{"compound": "K2Na2Nd4Nb2O13", "space_group": "C2/c", "method": "DFT (r2SCAN)", "hole eff. mass (b direction) [m₀]": 1.5, "hole effective mass along [001] [m₀]": 14}
{"compound": "Na2Mg(SO4)2·16H2O", "space_group": "P-1", "method": "r2SCAN+SOC", "spin-orbit-induced spin splitting in the valence band [meV]": 0.00, "spin-splitting parameter α of the valence band [eV Å]": 0.00, "conduction-band spin splitting [meV]": 0.00, "spin-splitting coefficient α for conduction electrons [eV Å]": 0.00}
{"compound": "Cs2PtH6", "space_group": "Fm-3m", "method": "r2SCAN shifted to the HSE06 gap", "static refractive index n(0)": 1.72, "ε∞": 2.95, "n at 589 nm": 1.76, "Abbe number Vd": 27, "lowest photon energy with direct absorption coefficient α_dir ≥ 1 μm⁻¹ [eV]": 4.90, "computed absorption threshold measured from the band-gap energy [eV]": 0.00}
{"compound": "LaTiSe3", "space_group": "Pnma", "method": "DFT (r2SCAN)", "E(VB) − E(VB−1) in the spin channel of the valence-band maximum [eV]": 0.00}
{"compound": "AgC3O5N5", "space_group": "P21/c", "method": "DFT (r2SCAN)", "main component Vzz of the EFG tensor at Ag [×10²¹ V/m²]": 6.31, "(Vxx − Vyy)/Vzz at the Ag site": 0.71}
{"compound": "La3Mg2Al", "space_group": "P-3m1", "method": "DFT (r2SCAN)", "remark": "metallic, and in good metals electrons carry most of the heat", "B/G": 1.60, "longitudinal acoustic velocity [km s⁻¹]": 3.94, "transverse sound velocity [km s⁻¹]": 2.30, "mean sound speed [km s⁻¹]": 2.55, "TD [K]": 245, "amorphous limit of the lattice thermal conductivity [W/mK]": 0.49}
{"compound": "C16H17NO4", "space_group": "P21", "method": "r2SCAN+rVV10", "Bader partial charge averaged over C sites [e]": 0.21, "Bader partial charge averaged over H sites [e]": 0.17, "Bader partial charge averaged over O sites [e]": -1.26, "Bader partial charge averaged over N sites [e]": -1.17}
{"compound": "HgGeSe", "space_group": "P21/m", "method": "r2SCAN+rVV10", "avg. Im ε_inter for λ from 800 to 2500 nm": 20}
{"compound": "ZrVCl6", "space_group": "P-31c", "method": "r2SCAN+U+rVV10", "4d-projected electron count per Zr site in the occupied bands": 2.4, "3d-projected electron count per V site in the occupied bands": 3.6, "VBM-referenced center of mass of the occupied V 3d partial DOS [eV]": -0.91, "3p-projected electron count per Cl site in the occupied bands": 5.4, "VBM-referenced center of mass of the occupied Cl 3p partial DOS [eV]": -3.57}
{"compound": "AuSn3Se2", "space_group": "I4/mmm", "method": "r2SCAN+rVV10", "mean atomic volume [Å3/atom]": 24.7}
{"compound": "Ba3Al4", "space_group": "Immm", "method": "DFT (r2SCAN)", "Ba 5d PDOS at EF (states/eV/Ba atom)": 0.66, "Al 3p PDOS at EF (states/eV/Al atom)": 0.70}
{"compound": "Ag2CuAsSe4", "space_group": "I-4", "method": "r2SCAN+rVV10", "DOS(EF) [per eV per atom]": 0.010}
{"compound": "K14In4O13", "space_group": "P21/c", "method": "DFT (r2SCAN)", "average atomic basin volume of potassium from Bader analysis [Å³]": 21.7, "average atomic basin volume of indium from Bader analysis [Å³]": 15.5, "average atomic basin volume of oxygen from Bader analysis [Å³]": 20.6}
{"compound": "V2MoO6", "space_group": "P42/mnm", "method": "r2SCAN+U", "3d-projected electron count per V site in the occupied bands": 2.9, "centroid of the occupied V 3d PDOS (EF = 0) [eV]": -3.48, "4d-projected electron count per Mo site in the occupied bands": 3.5, "centroid of the occupied Mo 4d PDOS (EF = 0) [eV]": -4.76, "2p-projected electron count per O site in the occupied bands": 4.9, "centroid of the occupied O 2p PDOS (EF = 0) [eV]": -4.51}
{"compound": "Gd3Ni", "space_group": "Pnma", "method": "DFT (r2SCAN)", "d ln M/d ln V": 0.23, "hydrostatic bulk modulus [GPa]": 45.2}
{"compound": "Bi2InTaO7", "space_group": "Imma", "method": "DFT (r2SCAN)", "5p-projected electron count per In site in the occupied bands": 0.7, "VBM-referenced center of mass of the occupied In 5p partial DOS [eV]": -3.36, "5d-projected electron count per Ta site in the occupied bands": 2.3, "VBM-referenced center of mass of the occupied Ta 5d partial DOS [eV]": -4.13, "2p-projected electron count per O site in the occupied bands": 5.0, "VBM-referenced center of mass of the occupied O 2p partial DOS [eV]": -2.56}
{"compound": "CuCoF6", "space_group": "P-1", "method": "r2SCAN+U", "bulk modulus B [GPa]": 41}
{"compound": "ordered Hf1.5Zr0.5C", "space_group": "R-3m", "method": "DFT (r2SCAN)", "shear modulus μ [GPa]": 66.6, "Young's modulus E [GPa]": 172, "transverse contraction ratio": 0.29, "density [g cm⁻³]": 10.9, "hydrostatic bulk modulus [GPa]": 137, "universal anisotropy": 2.7}
{"compound": "Cd5OS4", "space_group": "I-4m2", "method": "DFT (r2SCAN)", "bulk modulus B [GPa]": 67}
{"compound": "TaPdZn2", "space_group": "P4/mmm", "method": "DFT (r2SCAN)", "remark": "metallic, and in good metals electrons carry most of the heat", "κe (Wiedemann–Franz, 300 K) [W/mK]": 50, "B/G": 2.99, "longitudinal acoustic velocity [km s⁻¹]": 4.52, "transverse sound velocity [km s⁻¹]": 2.17, "mean sound speed [km s⁻¹]": 2.44, "TD [K]": 296, "amorphous limit of the lattice thermal conductivity [W/mK]": 0.82}
{"compound": "Hf6In5Sb", "space_group": "Cmmm", "method": "DFT (r2SCAN)", "density of states at the Fermi energy including spin-orbit interaction [per eV per atom]": 0.52}
{"compound": "Y2Ag5F12", "space_group": "C2/m", "method": "hybrid DFT (HSE06)", "computed smallest direct band-gap energy Eg,dir [eV]": 1.97}
{"compound": "BaTa(PO4)2", "space_group": "C2/m", "method": "DFT (r2SCAN)", "nearest-neighbour bond length d(P–O) [Å]": 1.51, "nearest-neighbour bond length d(Ta–O) [Å]": 1.95, "nearest-neighbour bond length d(Ba–O) [Å]": 2.79}
{"compound": "Mg8Ag2Ga", "space_group": "Immm", "method": "DFT (r2SCAN)", "nearest-neighbour bond length d(Mg–Ag) [Å]": 2.83, "nearest-neighbour bond length d(Mg–Ga) [Å]": 2.83, "distance between nearest magnesium atoms [Å]": 2.95}
{"compound": "Tm2Ti2O7", "space_group": "Fd-3m", "method": "DFT (r2SCAN)", "B/G": 1.84, "longitudinal acoustic velocity [km s⁻¹]": 7.09, "transverse sound velocity [km s⁻¹]": 3.98, "mean sound speed [km s⁻¹]": 4.43, "TD [K]": 587, "amorphous limit of the lattice thermal conductivity [W/mK]": 1.7}
{"compound": "Ag6(PF6)F6", "space_group": "R-3", "method": "DFT (r2SCAN)", "Ag 4d PDOS at EF (states/eV/Ag atom)": 0.81, "P 3p PDOS at EF (states/eV/P atom)": 0.003, "F 2p PDOS at EF (states/eV/F atom)": 0.15}
{"compound": "CaCu8In3", "space_group": "R3m", "method": "DFT (r2SCAN)", "ε′(633 nm)": -11, "ε″(633 nm)": 25}
{"compound": "RbMgHF2", "space_group": "P4/mmm", "method": "r2SCAN+SOC", "spin-orbit-induced spin splitting in the valence band [meV]": 0.00, "spin-splitting parameter α of the valence band [eV Å]": 0.00, "conduction-band spin splitting [meV]": 0.00, "spin-splitting coefficient α for conduction electrons [eV Å]": 0.00}
{"compound": "Sc2Zn15Ga2", "space_group": "R-3m", "method": "DFT (r2SCAN)", "distance between nearest zinc atoms [Å]": 2.47, "distance between nearest gallium atoms [Å]": 2.53, "nearest-neighbour bond length d(Sc–Ga) [Å]": 2.96}
{"compound": "Ba5Bi2", "space_group": "C2/c", "method": "r2SCAN+rVV10", "linear pressure coefficient of Eg [meV/GPa]": -53.2, "computed volumetric deformation potential of the energy gap [eV]": 0.95, "computed slope of the minimum direct gap vs. ln(V/V0) [eV]": 1.04, "d ln M/d ln V": 0.12, "hydrostatic bulk modulus [GPa]": 17.8}
{"compound": "manganese metastannate (MnSnO3)", "space_group": "C2/c", "method": "hybrid DFT (HSE06)", "magnitude of the largest Mn magnetic moment within atomic spheres [μB]": 4.21}
{"compound": "ScRuPdGa", "space_group": "F-43m", "method": "DFT (r2SCAN)", "DOS(EF) [per eV per atom]": 0.20}